Simulation summary

compound & symmetry & system & theory & remark & result \\
\hline
BaGa2Se4 & Cccm & - & vdW-DF2 & - & harmonic average of the effective mass of holes over crystal directions 0.698 mₑ \\
Na2FeO4 & Cmcm & - & PET-OMat-S (machine-learned potential) & - & atomic volume 14.2 Å^3/atom \\
HfZrFe4 & P-3m1 & - & DFT-PBEsol & - & DOS near E$_{F}$ (about ±0.4 eV) 1.001 states/eV per atom; spin polarization near the Fermi level -8.89 %; highest spin magnetic moment among all atomic sites 1.686 μB \\
Mg$_{2}$Al$_{2}$Te$_{5}$ & No. 164 & - & r²SCAN+D3(BJ) & - & atomic volume 29.7 Å^3/atom \\
BaGa2HfO6 & P4/mmm & - & MACE-MPA-0 (machine-learned potential) & - & ΔE$_{f}$ -2.32 eV atom⁻¹ \\
alpha-SrAl$_{2}$O$_{4}$ & - & -1% equibiaxial strain in (100) & rigid-ion Morse (force field) & - & strain energy 0.846 meV atom⁻¹; average in-plane stress (tensile positive) -1.062 GPa \\
NaCaCoH$_{6}$ & No. 216 & - & MACE-MPA-0 (machine-learned potential) & - & wavenumber of the lowest-lying optical phonon at the Brillouin zone centre (negative if imaginary) 170.1 cm^-1 \\
Pd$_{2}$Ni & No. 139 & spin-unpolarized & DFT-HSE06 & - & DOS near E$_{F}$ (about ±0.4 eV) 1.171 states/eV per atom \\
TiZrVTe6 & Cm & on the lattice of HfZrVTe6 & DFT-HSE06 & - & DOS near E$_{F}$ (about ±0.2 eV) 0.193 states/eV per atom; spin polarization near the Fermi level 7.79 %; highest spin magnetic moment among all atomic sites 2.004 μB \\
NiGe$_{4}$ & No. 152 & +2% biaxial strain parallel to (0001), zero out-of-plane strain & SevenNet-0 (machine-learned potential) & - & strain energy 6.379 meV atom⁻¹; average in-plane stress (tensile positive) 2.798 GPa \\
Ag$_{5}$Pd$_{3}$Al & No. 44 & +1.2% equibiaxial strain in (010) & EAM (force field) & - & atomic volume 16.3 Å^3/atom \\
Mg6TiO8 & Fm-3m & +1% uniaxial strain along [001] & DFT-r2SCAN & doubtful & electron effective mass 3.10 mₑ \\
YAuGa & No. 12 & - & DFT-r2SCAN & - & DOS near E$_{F}$ (about ±0.2 eV) 0.349 states/eV per atom; Hill shear modulus 51.72 GPa; polycrystalline Young's modulus (Hill) 132.3 GPa; polycrystalline Poisson's ratio ν (Hill average) 0.279; longitudinal sound speed in the polycrystalline material 4.207 km/s; transverse acoustic velocity v$_{T}$ in polycrystalline form 2.328 km/s \\
HfNbCoGe$_{2}$ & No. 12 & +2% biaxial strain parallel to (001), zero out-of-plane strain & DFT-r2SCAN & - & calculated energy gap 0.00 eV \\
Pb$_{2}$AuO$_{2}$I & No. 166 & - & DFT (LDA) & - & second-order elastic constant C$_{13}$ 54.81 GPa; second-order elastic constant C$_{33}$ 101.0 GPa; second-order elastic constant C$_{44}$ 4.98 GPa; polycrystalline Poisson's ratio ν (Hill average) 0.432; longitudinal sound speed in the polycrystalline material 2.860 km/s; transverse acoustic velocity v$_{T}$ in polycrystalline form 0.989 km/s \\
RbCdCl$_{2}$Br & No. 123 & - & DFT-PBEsol & - & atomic volume 29.1 Å^3/atom \\
Sc$_{3}$Hf$_{2}$TaPt$_{6}$ & No. 65 & - & DFT-PBEsol & without LO-TO splitting & highest optical phonon frequency at Γ 284 cm^-1 \\
Ti$_{2}$CoAu & No. 123 & - & optB88-vdW & - & ΔE$_{f}$ -0.39 eV atom⁻¹ \\
Ti2SiPTe2 & P-4m2 & - & HSEsol & - & DOS near E$_{F}$ (about ±0.2 eV) 0.253 states/eV per atom \\
YAl$_{12}$ & No. 225 & - & DFT-PBEsol & without LO-TO splitting & highest optical phonon frequency at Γ 466 cm^-1 \\
MnCr2SiSe6 & R3 & +2% biaxial strain in the (0001) plane & DFT-HSE06 & - & lattice parameter along the a axis 6.538 Å; unit-cell parameter c 17.01 Å; ρ 5.228 g/cm³; ⟨d$_{NN}$⟩ 2.509 Å; shortest Mn–neighbor distance in the first coordination shell 2.613 Å; longest Mn bond length in the first coordination shell 2.766 Å \\
MnFe2Pt2Ni5 & P4mm & -1.2% uniaxial strain along [001] & DFT-PBEsol & - & mean strain normal to the load axis 0.515 % \\
Cu$_{2}$SnTe$_{3}$ & No. 11 & - & HSE06+D3(BJ) & - & DOS near E$_{F}$ (about ±0.4 eV) 0.339 states/eV per atom \\
NbTe & No. 194 & - & DFT-r2SCAN & - & DOS near E$_{F}$ (about ±0.2 eV) 0.675 states/eV per atom; ⟨v$_{F}$⟩ 4.605 10⁵ m/s; Hill shear modulus 70.69 GPa; polycrystalline Young's modulus (Hill) 177.9 GPa; second-order elastic constant C$_{11}$ 166.6 GPa; second-order elastic constant C$_{12}$ 74.27 GPa \\